* Si, defect pair of substitutional S and substitutional Sn, M_tot = 1 μ_B at q = +1, M_tot = 0 μ_B at q = 0: r²SCAN (remark: this method missed its lab check) transition level above valence band (+1/0) 0.63 eV, transition level below conduction band (+1/0) 0.14 eV
* initially bare Al(110), after adsorbing 4.4 H per nm², 0.90 nm² cell: r2SCAN+rVV10 (remark: a rebuilt layer, which a real surface needn't reach) mean Bader charge before the modification (surface Al bonded to 1 H of the added atoms) -0.07 e, mean Bader charge after the modification (surface Al bonded to 1 H of the added atoms) 0.54 e, mean length of the intact back bonds to Al before the modification (surface Al bonded to 1 H of the added atoms) 2.789 Å, mean length of the intact back bonds to Al after the modification (surface Al bonded to 1 H of the added atoms) 2.817 Å
* single Cu adatom on the Cu_0.75Bi_0.25 surface alloy on Cu(111) (alloyed in the top layer only): RPBE (remark: the same calculation in r2SCAN+rVV10 missed its lab check on metal adatoms; the added element's arrangement is assumed) adsorption energy from the free atom (negative if bound) -2.105 eV
* adsorbate-free W(110), S atom (bonded to H and C, and to 2 W of the surface) of intact adsorbed MeSH, surface coverage 0.88 nm⁻²: PBEsol ΔSCF on r2SCAN+rVV10 geometries (remark: its lab check passed, but had no case like this; at best metastable, as a reacted form is lower) core-level S 2p3/2 binding energy (from the Fermi level, calibrated to one measured line) 164.19 eV
* the gas-phase dissociative electron attachment e⁻ + RuHCl2 → RuHCl⁻ + Cl: PBE0-D3(BJ)//ωB97X-D3(BJ) (remark: not checked against measurements) thermochemical threshold energy at 0 K 1.78 eV
* P replacing one Se atom in isolated 1L puckered SnSe: HSE (remark: depends on the cell's size; not checked against measurements) formation energy when neutral (from black P and solid Se) 1.84 eV
* NiSi in Pnma, free-standing 0.42 nm diameter [100] nanowire, 6 atoms per repeat, as Ni3Si3: PBEsol on rescaled r2SCAN geometries (remark: this method missed its lab check on elements' work functions; partly reconstructed from the ideal cut; counted from a Fermi level inside its gap) work function 4.59 eV
* Nb in Im-3m, No. 229, interstitial P atom: r2SCAN + defect scattering theory residual resistivity in the dilute limit 8.76 μΩ cm per at.%
* reduced-density amorphous InGaZnO4 (ρ = 5.53 g cm⁻³), O atom (bonded to 1 Ga and 2 Zn; 3.51 Å from the defect) at an O vacancy (charge +2; the missing O was bonded to 2 In and 1 Zn; nearest metals Zn at 2.8 Å, In at 2.9 Å, Zn at 3.2 Å, In at 3.3 Å and Ga at 3.6 Å): LAK on r2SCAN geometries (remark: such values missed their lab check; a learned potential made the glass) quadrupole coupling C_Q of ¹⁷O 5.15 MHz
* O-precovered Ir(111) (9.7 × 10¹⁴ O cm⁻²): H2* → 2 H*, supercell area of 1.03 nm²: harmonic transition-state theory on RPBE//rev-vdW-DF2 (remark: the layer rearranges into a higher form than its reference, and a lower one may exist; the barrier may be too high, as the path starts above the reactants' lowest state; a stray imaginary mode, so a lower structure may lie near; the search may have missed a lower arrangement of the layer; DFT didn't follow the whole path) log10 of the backward rate constant in s⁻¹ (300 °C, per site at unit coverages) 12.5
* TaN in P-6m2, No. 187, freestanding 0.46-nm-diameter nanowire oriented along the [10-10] direction, Ta4N4 per period, 8 atoms in total: r²SCAN (remark: partly reconstructed from the ideal cut) theoretical band gap 0.65 eV [observed: undoped TaN (ε, hexagonal, P-62m): band gap 0 eV (a metal, no gap)]
* polar dissociation of an isolated CClI3 molecule to CI3⁺ and Cl⁻ by electron impact: CCSD(T)//ωB97X-D3(BJ) (remark: not checked against measurements) thermochemical threshold energy at 0 K 6.69 eV
* cleavage of the Ge–O bond by aqueous H2PO4⁻ in the Ge(OH)3-OGe(OH)3 cluster model of GeO2, 3 added explicit waters, c(etchant) = 1 mol/L, along the associative path: r2SCAN-D4/SMD//B3LYP-D4 (remark: this method missed its lab check) Gibbs energy of the reactant complex relative to the separated reactants (25 °C) -26.7 kJ/mol, Gibbs energy of the first transition state relative to the separated reactants (Ge-O forms, 25 °C) -3.7 kJ/mol, Gibbs energy of the first intermediate relative to the separated reactants (adduct, 25 °C) -20.6 kJ/mol, Gibbs energy of the second transition state relative to the separated reactants (H transfer, 25 °C) 6.3 kJ/mol, Gibbs energy of the second intermediate relative to the separated reactants (adduct, 25 °C) 7.5 kJ/mol, Gibbs energy of the product complex relative to the separated reactants (25 °C) -14.1 kJ/mol
* gas-phase reaction Mn(iPrCp)2 → Mn(iPrCp) + iPrCp: a collision-limit estimate on ωB97M(2)//PBE0-D3(BJ) (remark: not checked against measurements; the functionals disagree widely; far from the other functionals; a ground state's spin is unsure) log10 of an upper bound on the high-pressure rate constant in s⁻¹ (200 °C) -21.8, log10 of an upper bound on the high-pressure rate constant in s⁻¹ (300 °C) -14.0, log10 of an upper bound on the high-pressure rate constant in s⁻¹ (400 °C) -8.5
* AlMe2Cl adsorbed on 4H-SiC(0001), with one OH on each top Si atom, coverage 1.02 per nm², intact: ωB97M-V//r2SCAN+rVV10 (remark: not checked against measurements; an idealized termination; counts from the monomer, though the vapour can be largely dimers) adsorption energy (negative if bound) -1.01 eV
* TiF3* dissociation into TiF2* and F* on Si-terminated C54 TiSi2(111) with 8.8 Si adatoms per nm², supercell area of 1.36 nm²: r2SCAN+rVV10//rev-vdW-DF2 (remark: this method puts whole depositions too far uphill) reaction energy (each species adsorbed separately) -0.20 eV
* bare TiN(100), reaction Mo(NtBu)2(NMe2)2 → Mo(NtBu)2(NMe2)* + NMe2* (Mo(NtBu)2(NMe2)2 = bis(tert-butylimido)bis(dimethylamido)molybdenum), 1.78 nm² cell: rev-vdW-DF2//r2SCAN+rVV10 (remark: not checked against measurements) reaction energy (from the separated reactants to the adsorbed products) -3.30 eV
* antipolar o-HfO2 (Pbca) doped with 12.5 cat.% Al and with F on 6.25% of the anion sites, unstressed, disorder represented by a single Hf28Al4O60F4 quasirandom cell: r²SCAN (remark: not checked against measurements) shortest edge of the pseudocubic cell 4.997 Å, middle edge of the pseudocubic cell 5.035 Å, longest edge of the pseudocubic cell 5.219 Å
* thermal ALD of CuAl2 on Al-terminated θ-CuAl2(001) from [Cu(iPr-amd)]2, then Al(CH3)3, then H2, doses: 10 Pa for 2 s then 100 Pa for 10 s then 100 Pa for 10 s, with 5 s purges, iPr-amd: N,N'-diisopropylacetamidinate: a mean-field microkinetic model on r2SCAN+rVV10//rev-vdW-DF2 (worse than guessing on published processes) (remark: this model missed its lab check; the precursor already loosens a ligand as it lands; the model has no sink for the precursor's carbon, so any that stays limits growth; saturation is unsure, as dense layers rebuild the surface; no growth of CuAl2, with solid AlN favoured; that may be false, as this functional puts deposition too far uphill) net Al growth per cycle (100 °C) 0.00 atoms/nm², net Cu growth per cycle (100 °C) 0.00 atoms/nm²
* gas-phase reaction Se(NMe2)2 + NH3 → Se(NH2)(NMe2) + HNMe2: ωB97M-V//PBE0-D3(BJ) (remark: not checked against measurements) reaction enthalpy at 298 K 14.9 kJ/mol, Gibbs energy of reaction at 298 K and 1 bar 7 kJ/mol, Gibbs energy of reaction at 500 K and 1 bar 0.0 kJ/mol, Gibbs energy of reaction at 700 K and 1 bar -6 kJ/mol
* amorphous SiOCN with 11% H (modelled as Si40O40N18C10H14), one H2O molecule, at one cell's bottleneck, in a ring of 9 Si, 2 C, 2 N and 5 O atoms, centred 2.24 Å from the nearest atom of the undisturbed glass, closest contact O to H 2.26 Å, at the transition state: r2SCAN+rVV10 (remark: the glass is a bond-switching model; for the intact gas, which may also react with the glass) harmonic wavenumber of the guest with the glass held still (7th highest mode) 270 cm-1, harmonic wavenumber of the guest with the glass held still (8th highest mode) 140 cm-1
* rutile TiO2, (110) film strained 50% of the way to the lattice of RuO2, space group Cmm2, the ideal rutile cell's axes a ≤ b: LDA (remark: not checked against measurements; functionals disagree on how polar it is; undoped rutile TiO2 comes out much too soft) mean polar displacement of Ti along a 0.000 Å, mean polar displacement of Ti along b 0.000 Å, mean polar displacement of Ti along c 0.033 Å
* aqueous equilibrium [VF6]⁻ + F⁻ ⇌ [VF7]²⁻: ωB97M-V/SMD//B3LYP-D4 with 12 explicit outer waters plus a DLPNO-CCSD(T) correction found without them (remark: the same calculation in ωB97M-V/SMD missed its lab check; the method's mean absolute error on like measurements is 2.3 log units) log10 of the binding constant at 25 °C -11.8
* SiH3(NMe2) adsorbed on amorphous SiO2 with 4.1 OH per nm², not dissociated, surface concentration 0.69E14 cm-2: ωB97M-V//r2SCAN+rVV10 (remark: the same calculation in r2SCAN+rVV10 missed its lab check; one small patch, and a learned potential made the glass; the surface is metastable, as it has a lower form) adsorption energy (negative if bound) -0.79 eV
* amorphous In-Ga-Zn-O (In:Ga:Zn = 1:1:2), O atom (neighbours Zn at 1.90 Å (which has 3 O), Zn at 1.98 Å (4 O), Zn at 2.00 Å (4 O), In at 2.24 Å (6 O); 2.55 Å from the defect) at an O vacancy (charge +2; the missing O was bonded to 2 In and 2 Zn; nearest metals Zn at 2.1 Å, In at 2.1 Å, In at 2.5 Å, Zn at 2.7 Å and Zn at 3.3 Å): LAK ΔSCF on r2SCAN geometries (remark: not checked against measurements; a learned potential made the glass; without the cell's charged background, about 0.2 eV higher per unit of positive charge) core-level O 1s binding-energy shift (relative to its element's mean in the defect-free film) 0.31 eV
* wet-chemical Si-H bond oxidation by aqueous H2O2 in a SiH2(GeH3)-H cluster representing SiGe, microsolvated by 3 additional H2O, c(etchant) = 1 mol/L, oxidation in multiple steps: ωB97M-V/C-PCM//B3LYP-D4 (remark: this method missed its lab check; in ωB97M-V/SMD it lies below a neighboring minimum, so is no barrier from that side) Gibbs energy of the first transition state relative to the separated reactants (Si-O forms and 2 H transfers, 25 °C) 109.6 kJ/mol
* uncovered Mo(110) compared with a NH2/NH3 (3:1)-terminated AlN(0001) surface, one group per top Al atom, initial uptake of MoCl5 after the inhibitor aniline (100 Pa; a full layer wherever it stays), under 10 Pa of precursor: transition-state theory on optB88-vdW//r2SCAN+rVV10 (no better than guessing on published processes) (remark: r2SCAN+rVV10 missed its lab check on sticking probabilities; first steps on ideal surfaces, not a film's selectivity; this approach missed its lab check on selectivity; uptake on AlN may be too low) log10 of the uptake rate on Mo(110) over that on AlN (250 °C) 2.9, log10 of the uptake rate on Mo(110) over that on AlN (550 °C) 1.6
* a-Al2O3 with an OH site density of 7.2 sites/nm², reaction [C4H9O3P]H* + MoOCl4 → [C4H9O3P]MoOCl3* + HCl at a full inhibitor layer of butylphosphonic acid (bound by BuPO3H2 + OH* → PC4H10O3* + H2O; 5.4 per nm²), less one molecule per cell,, 1.11 nm² supercell, gas pressure 10 Pa: transition-state theory on r2SCAN+rVV10 (remark: not checked against measurements; one patch of a glass that a learned potential made; the reference layer relaxed to a lower form; the slab has a lower form; with estimated vibrations) Arrhenius activation energy of the reaction from the adsorbed state (400 °C) 1.12 eV, log10 of the prefactor of the reaction from the adsorbed state in s⁻¹ (400 °C) 11.9, log10 of the rate constant of the reaction from the adsorbed state in s⁻¹ (400 °C) 3.5, log10 of the reaction probability per collision (400 °C) -6.7
* antipolar o-HfO2 (Pbca) with 3.12% Ba cation substitution compensated by 1.56% vacancies on the O sublattice, epitaxial constraint: polar phase (001), biaxial strain +2%, orientation of lowest energy for this phase, 1 SQS, Hf31BaO63: GGA-PBEsol (remark: not checked against measurements) shortest edge of the pseudocubic cell 4.931 Å, middle edge of the pseudocubic cell 5.121 Å, longest edge of the pseudocubic cell 5.354 Å
* monoclinic Ga2O3, Mn atom occupying a Ga lattice site, Q = 0, S = 2, Ga site, CN 6, avg. d(Ga–O) = 2.00 Å, ~C1: r2SCAN on HSE06 geometries net spin on all the Ga atoms 0.04 electrons, net spin on all the Mn atoms 3.73 electrons, net spin on all the O atoms 0.23 electrons
* the gas-phase silylation Al(CH3)2Cl + Si2H6 → Al(SiH3)(CH3)2 + SiH3Cl: r2SCAN-D4//ωB97X-D3(BJ) (remark: not checked against measurements) reaction enthalpy at 298 K 86.6 kJ/mol
* dissociative electron ionisation of an isolated GaHBr2 molecule into GaHBr⁺, atomic bromine and 2 outgoing electrons: CCSD(T)//ωB97X-D3(BJ) (remark: not checked against measurements) thermochemical threshold energy at 0 K 11.12 eV